Ga₃AlB₂N₆ [No. 38], under an applied pressure of 2 GPa / vdW-DF-cx (remark: doubtful) / hole mass (harmonic mean over directions): 0.612 m_e
Ba₃SnNb₂O₉ [No. 164] / PBEsol / hole mass (harmonic mean over directions): 0.493 m_e
Mo4SeTe7 [P3m1], +0.5% biaxial strain in the (0001) plane / rev-vdW-DF2 / hole mass (harmonic mean over directions): 1.444 m_e / energy relative to the unstrained cell: 0.531 meV/atom / mean in-plane stress, positive in tension: 0.771 GPa
orthorhombic ZnSiN2 [Pna21], +1% biaxial strain in the (001) plane, other dimensions held / r²SCAN / hole mass (harmonic mean over directions): 1.128 m_e / energy relative to the unstrained cell: 3.172 meV/atom / mean in-plane stress, positive in tension: 5.074 GPa
BaSrPI [No. 160] / PBEsol (remark: doubtful) / hole mass (harmonic mean over directions): 1.394 m_e
SnZnO₂ [No. 99] / r2SCAN+rVV10 (remark: doubtful) / hole mass (harmonic mean over directions): 1.823 m_e
MgSnSiO₅ [No. 38], +1.6% axial strain in the [001] direction / r²SCAN (remark: doubtful) / hole mass (harmonic mean over directions): 2.775 m_e
YInF₆ [No. 123], (110)-plane biaxial strain: +1.5% / r2SCAN+SOC (remark: doubtful) / hole mass (harmonic mean over directions): 3.502 m_e
Ga₃Al₄P₂As₅ [No. 8], (010)-plane biaxial strain: -2% / PBEsol / hole mass (harmonic mean over directions): 0.233 m_e / energy relative to the unstrained cell: 8.993 meV/atom / mean in-plane stress, positive in tension: -3.239 GPa
ZrSiC₂ [No. 156] / PBE (remark: doubtful) / hole mass (harmonic mean over directions): 0.357 m_e
KNa₂SbCl₆ [No. 83] / PBE (remark: doubtful) / hole mass (harmonic mean over directions): 0.509 m_e
Hf₂Si₃C₅ [No. 156] / SCAN (remark: doubtful) / hole mass (harmonic mean over directions): 1.970 m_e
AlSiGeNbO₈ [No. 119] / r²SCAN / hole mass (harmonic mean over directions): 2.333 m_e
W₃MoO₁₂ [No. 107], -0.8% axial strain in the [110] direction / PBEsol (remark: doubtful) / hole mass (harmonic mean over directions): 1.638 m_e
Na₄SnS₄ [No. 114], -2% axial strain in the [110] direction / r²SCAN / hole mass (harmonic mean over directions): 1.075 m_e
Zn₃SeTe₂ [No. 44] / r²SCAN / hole mass (harmonic mean over directions): 0.253 m_e
Ba₂HgMgO₄ [No. 123] / PBEsol (remark: doubtful) / hole mass (harmonic mean over directions): 1.600 m_e
β-Si₃N₄, (11-20)-plane biaxial strain: +2% / LDA / hole mass (harmonic mean over directions): 0.973 m_e
HfGeO4 [P-4m2] / rSCAN (remark: doubtful) / hole mass (harmonic mean over directions): 1.646 m_e
Hf₃TiO₈ [No. 65] / PBE (remark: doubtful) / hole mass (harmonic mean over directions): 0.694 m_e
PbSiCS [R3m], at 2 GPa / r²SCAN (remark: doubtful) / hole mass (harmonic mean over directions): 0.800 m_e
CdZnS₂ [No. 160] / PBE / hole mass (harmonic mean over directions): 0.353 m_e
Bi₂ScIn₃Sb₂Te₁₂, nanosheet, biaxial strain ε_∥ = +3% / PBE (remark: doubtful: the gap is so narrow that the bands may be inverted) / hole mass (harmonic mean over directions): 0.582 m_e
CdAl₄O₇ [No. 15], +1.2% axial strain in the [100] direction / r²SCAN (remark: doubtful) / hole mass (harmonic mean over directions): 1.598 m_e